orthorhombic As2CuLiSr2 (Pmmn)
functional: r2SCAN+rVV10
average volume per atom: 22.7 Å3/atom